C3GeSi3Sn (space group P3m1) (-1.6% uniaxial strain along [11-20]) was studied in LDA, where its DOS within ~0.2 eV of EF equals 0.139 states/eV per atom.
Within PBE, Cu (space group Fm-3m) is found to have a DOS within ~0.2 eV of EF of 0.305 states/eV per atom, a Fermi velocity averaged over the Fermi surface of 10.89 10⁵ m/s, an isotropic shear modulus μ (Hill approximation) of 50.24 GPa, a Young's modulus (Voigt–Reuss–Hill average) of 134.4 GPa, an elastic stiffness constant C11 of 172.9 GPa and an elastic stiffness constant C12 of 120.7 GPa. When it is measured, the shear modulus is 48.3 GPa (293 K, 99.9% purity), the Young's modulus is 124 GPa (fcc), the C11 is 168 GPa (fcc, single crystal) and the C12 is 122 GPa (fcc).
zinc germanium dinitride (ZnGeN2) (space group Ima2) (at 10 GPa) was studied in r2SCAN, where its DOS within ~0.2 eV of EF equals 0.068 states/eV per atom.
Nd2O4Pd (space group I4/mmm) (on the lattice of Nd2CuO4) was studied in PBEsol (remark: doubtful: the run may have ended in a false, metastable or unconverged electronic or spin state), where its DOS within ~0.2 eV of EF equals 2.360 states/eV per atom and its degree of spin polarisation around EF equals 97.54 %.
Within PBE, a 2D sheet of Ga2SnTe4 is found to have a DOS within ~0.2 eV of EF of 0.299 states/eV per atom.
Ti4Si3Ge (space group P2/m) (-1% biaxial strain in the (100) plane) was studied in PBE, where its DOS within ~0.2 eV of EF equals 0.554 states/eV per atom, its strain energy per atom equals 2.608 meV atom⁻¹ and its average in-plane normal stress (+ tensile, − compressive) equals -2.619 GPa.
Within WC, AgMg (space group Pm-3m) (on the lattice of YAg) is found to have a DOS within ~0.2 eV of EF of 0.342 states/eV per atom and a Fermi velocity averaged over the Fermi surface of 12.65 10⁵ m/s.
C5Hf3Nb2 (space group R-3m) (at 5 GPa) was studied in optB88-vdW, where its DOS within ~0.2 eV of EF equals 0.292 states/eV per atom.
C2GePb2 (space group R3m) was studied in PBE, where its DOS within ~0.2 eV of EF equals 0.345 states/eV per atom.
C2N2Ta3W (space group Cm) (-1.2% biaxial strain in the (100) plane) was studied in PBEsol, where its DOS within ~0.2 eV of EF equals 0.355 states/eV per atom, its strain energy per atom equals 8.018 meV atom⁻¹ and its average in-plane normal stress (+ tensile, − compressive) equals -10.42 GPa.
Within BLYP, Pd5RuGe3 (space group Amm2) is found to have a DOS within ~0.2 eV of EF of 0.516 states/eV per atom.
Within PW91, ordered Zr0.5Ti0.5PtSi2 (space group Pm) (+1.5% biaxial strain in the (010) plane) is found to have a DOS within ~0.2 eV of EF of 0.362 states/eV per atom.
CuRu (space group P-6m2) (on the lattice of CoCu) was studied in PBEsol, where its DOS within ~0.2 eV of EF equals 0.978 states/eV per atom and its Fermi velocity averaged over the Fermi surface equals 4.547 10⁵ m/s.
PdZrP2 (space group P4/nmm) (on the lattice of NiZrP2) was studied in PBE, where its DOS within ~0.2 eV of EF equals 0.484 states/eV per atom.
Within PBEsol, MoWN2 (space group P-6m2) (-1% biaxial strain in the (0001) plane) is found to have a DOS within ~0.2 eV of EF of 0.518 states/eV per atom, a strain energy per atom of 4.583 meV atom⁻¹ and an average in-plane normal stress (+ tensile, − compressive) of -7.176 GPa.
CoINiP (space group P3m1) (on the lattice of CoNiPBr) was studied in LDA, where its DOS within ~0.2 eV of EF equals 0.838 states/eV per atom, its Fermi velocity averaged over the Fermi surface equals 2.872 10⁵ m/s, its degree of spin polarisation around EF equals -17.79 % and its maximum site-projected spin moment equals 1.307 μB.
CoGeNiSi (space group P4mm) was studied in LAK (remark: doubtful), where its DOS within ~0.2 eV of EF equals 0.449 states/eV per atom.
Within PW91, Li2PbSi (space group P6_3/mmc) (at 2 GPa) (remark: doubtful) is found to have a DOS within ~0.2 eV of EF of 0.353 states/eV per atom.
Re3Ru5 (space group Pmm2) was studied in r2SCAN, where its DOS within ~0.2 eV of EF equals 0.707 states/eV per atom.
Al2NiPt (space group Pmn2_1) was studied in PBE, where its DOS within ~0.2 eV of EF equals 0.351 states/eV per atom.
CoNiSi2 (space group Pmn2_1) (+1.5% biaxial strain in the (100) plane) was studied in PBEsol, where its DOS within ~0.2 eV of EF equals 0.350 states/eV per atom, its strain energy per atom equals 2.010 meV atom⁻¹ and its average in-plane normal stress (+ tensile, − compressive) equals 1.778 GPa.
CN2Ta6 (space group P312) was studied in PBEsol, where its DOS within ~0.2 eV of EF equals 0.289 states/eV per atom.
Within PBE, Cu3Mn (space group Cmmm) (-0.75% uniaxial strain along [010]) (remark: not the ground state) is found to have a DOS within ~0.2 eV of EF of 0.456 states/eV per atom, a Fermi velocity averaged over the Fermi surface of 4.504 10⁵ m/s, a degree of spin polarisation around EF of -36.24 % and a maximum site-projected spin moment of 3.372 μB.
Within PBE, Ge4NiPdPt2 (space group Pm) (at 6 GPa) is found to have a DOS within ~0.2 eV of EF of 0.292 states/eV per atom.